GeN16Si7 (#148)
functional: DFT (r2SCAN)
epitaxial strain on GaN(0001) at the optimal symmetry-conserving lattice match: 0.7 %
minimal coincident interface area (MCIA) with GaN(0001) at 2% tolerance: 35 Å²
misfit strain for the best simple symmetry-preserving match to GaN(0001): 0.7 %
in-plane strain for the best simple epitaxial match to (0001)-oriented GaN: 0.7 %